DFT results

| compound | case | functional | remark | result |
|---|---|---|---|---|
| interstitial H near the interface of GeO2 on Ge(111) | 6.2 Å into the Ge from interface 1, bonded to 2 Ge at charge +1, bonded to 1 Ge at charge -1 | HISS | one site in one model; the same calculation in HSE06 missed its lab check | +1/-1 CTL with respect to the VBM of Ge 0.53 eV |
| a Ge vacancy near the interface of Al2O3 on Ge(001) | 0.6 Å into the Ge from interface 1, the upper (001) face of Ge against Al2O3, at a site bonded to 2 Ge + 2 O | r2SCAN | one site in one model; includes a wider rearrangement of the stack; the carrier is trapped on other atoms nearby; its rebonding leaves an atom further out short of a bond; not converged with the cell's size; the same calculation in HSE06 missed its lab check | -1/-2 CTL with respect to the VBM of Ge 0.07 eV |